{"formula": "ZrTi3C2S2", "sg": "P3m1", "xc": "r2SCAN meta-GGA", "volume per atom [Å3/atom]": 13}
{"formula": "Ca2Ag2IrO6", "sg": "C2/m", "xc": "r2SCAN meta-GGA", "volume per atom [Å3/atom]": 16}